Computed values

AgTaF6 in P42/mcm was studied in r²SCAN (remark: has imaginary modes), where its minimum phonon frequency (negative if imaginary) equals -41 cm-1 and its largest phonon frequency in the Brillouin zone equals 692 cm-1.
monoclinic SrCuMnSe3 in P21/m was studied in r²SCAN (remark: has imaginary modes), where its minimum phonon frequency (negative if imaginary) equals -46 cm-1 and its largest phonon frequency in the Brillouin zone equals 226 cm-1.
AlVO4 in P63mc was studied in r²SCAN (remark: has imaginary modes), where its minimum phonon frequency (negative if imaginary) equals -20 cm-1, its largest phonon frequency in the Brillouin zone equals 1085 cm-1 and its highest zone-centre LO frequency equals 1083 cm-1.
monoclinic CaCr(PO4)2 in C2/m was studied in r2SCAN+U (remark: has imaginary modes), where its minimum phonon frequency (negative if imaginary) equals -73 cm-1.
Within r2SCAN+U, monoclinic Ca3Co2O6 in C2/c (remark: has imaginary modes) is found to have a minimum phonon frequency (negative if imaginary) of -63 cm-1 and a largest phonon frequency in the Brillouin zone of 662 cm-1.
Within r²SCAN, orthorhombic MnBPO in Pmc21 (remark: has imaginary modes) is found to have a minimum phonon frequency (negative if imaginary) of -140 cm-1.
orthorhombic Ba2CaCrN4 in Pmmn was studied in r²SCAN (remark: has imaginary modes), where its minimum phonon frequency (negative if imaginary) equals -50 cm-1, its largest phonon frequency in the Brillouin zone equals 883 cm-1 and its highest zone-centre LO frequency equals 883 cm-1.
Within r2SCAN+rVV10, tetragonal Mg2AuGaSe4 in I-42m (remark: has imaginary modes) is found to have a minimum phonon frequency (negative if imaginary) of -14 cm-1, a largest phonon frequency in the Brillouin zone of 327 cm-1 and a highest zone-centre LO frequency of 327 cm-1.
Within r²SCAN, BiInO3 in Pcca (remark: has imaginary modes) is found to have a minimum phonon frequency (negative if imaginary) of -78 cm-1 and a largest phonon frequency in the Brillouin zone of 650 cm-1.
Within r2SCAN+rVV10, monoclinic Tl2Se3 in C2/c (remark: has imaginary modes) is found to have a minimum phonon frequency (negative if imaginary) of -36 cm-1 and a largest phonon frequency in the Brillouin zone of 246 cm-1.
trigonal KScMo2O8 in P-3m1 was studied in r²SCAN (remark: has imaginary modes), where its minimum phonon frequency (negative if imaginary) equals -36 cm-1 and its largest phonon frequency in the Brillouin zone equals 991 cm-1.
Within r²SCAN, rhombohedral KBrF6 in R-3m (remark: has imaginary modes) is found to have a minimum phonon frequency (negative if imaginary) of -42 cm-1, a largest phonon frequency in the Brillouin zone of 606 cm-1 and a highest zone-centre LO frequency of 605 cm-1.
monoclinic BaPd2F8 in C2/m was studied in r²SCAN (remark: has imaginary modes), where its minimum phonon frequency (negative if imaginary) equals -18 cm-1, its largest phonon frequency in the Brillouin zone equals 652 cm-1 and its highest zone-centre LO frequency equals 652 cm-1.
hexagonal Na3As in P63/mmc was studied in r²SCAN (remark: has imaginary modes), where its minimum phonon frequency (negative if imaginary) equals -24 cm-1, its largest phonon frequency in the Brillouin zone equals 236 cm-1 and its highest zone-centre LO frequency equals 224 cm-1.
Within r2SCAN+U, orthorhombic MnP3O9 in Pccn (remark: has imaginary modes) is found to have a minimum phonon frequency (negative if imaginary) of -21 cm-1 and a largest phonon frequency in the Brillouin zone of 1332 cm-1.
tetragonal Li2IrF6 in P42/mnm was studied in r²SCAN (remark: has imaginary modes), where its minimum phonon frequency (negative if imaginary) equals -309 cm-1, its largest phonon frequency in the Brillouin zone equals 638 cm-1 and its highest zone-centre LO frequency equals 635 cm-1.